DFT results

1. amorphous SiO₂ with 4.1 Si-CH₃ groups/nm², surface O atom (bonded to 2 Si; 2.8 Å below the adsorbate-free surface's top heavy atom) beside reacted ClF3 (split into ClF (with no bond to the surface), CH3F (with CH3 from the slab, with no bond to the surface) and F (on Si)), adsorbate coverage of 0.69 per nm²: HSE06 ΔSCF on r²SCAN+rVV10 geometries (remark: its lab check passed, but had no case like this; one small patch, and a learned potential made the glass; other products may be lower) core-level O 1s binding energy (from the vacuum level of the adsorbate-free surface, calibrated to one measured line) 537.35 eV, core-level O 1s binding-energy shift (relative to the substrate's own line) 0.07 eV
2. clean α-Al₂O₃(0001) slab, surface O atom (bonded to 3 Al, and to Zr of the adsorbate; level with the adsorbate-free surface's top heavy atom; one of 3 alike) beside intact adsorbed Zr(NEtMe)4, adsorbate coverage of 0.73 per nm²: PBEsol ΔSCF on r²SCAN+rVV10 geometries (remark: its lab check passed, but had no case like this) core-level O 1s binding energy (from the vacuum level of the adsorbate-free surface, calibrated to one measured line) 535.78 eV, core-level O 1s binding-energy shift (relative to the substrate's own line) 0.31 eV
3. bare Mo(110), O atom (bonded to Mo, and to 3 Mo of the surface) of intact adsorbed MoO2Cl2, coverage 0.89 per nm²: PBEsol ΔSCF on r²SCAN+rVV10 geometries (remark: its lab check passed, but had no case like this; partly dissociated, with a bond stretched by over 18%; at best metastable, as a reacted form is lower) core-level O 1s binding energy (from the Fermi level, calibrated to one measured line) 531.11 eV
4. (-111)-oriented monoclinic HfO₂ after surface hydroxylation (2.3 × 10¹⁴ terminal and 2.3 × 10¹⁴ bridging OH groups/cm²), surface O atom (bonded to 3 Hf, and to Hf of the adsorbate; 1.0 Å below the adsorbate-free surface's top heavy atom) beside the adsorbed product of the step O-H* + HfI4 → O-HfI3* + HI, adsorbate coverage of 0.76 per nm²: PBEsol ΔSCF on r²SCAN+rVV10 geometries (remark: its lab check passed, but had no case like this; the product may have lower forms) core-level O 1s binding energy (from the vacuum level of the adsorbate-free surface, calibrated to one measured line) 535.47 eV, core-level O 1s binding-energy shift (relative to the substrate's own line) 0.13 eV
5. pristine surface of amorphous InGaZnO₄, O atom (in C6H15O3Si; bonded to C and Si; one of 2 alike) of reacted Si(OEt)4 (split into C6H15O3Si (on O and Zn) and C2H5O (on Zn)), adsorbate coverage of 0.86 per nm²: r²SCAN ΔSCF on r²SCAN+rVV10 geometries (remark: its lab check passed, but had no case like this; one small patch, and a learned potential made the glass; other products may be lower) core-level O 1s binding energy (from the vacuum level of the adsorbate-free surface, calibrated to one measured line) 538.33 eV, core-level O 1s binding-energy shift (relative to the substrate's own line) 2.29 eV, initial-state part of the O 1s shift (relative to the substrate's own line) 0.77 eV, final-state (screening) part of the O 1s shift (relative to the substrate's own line) 1.52 eV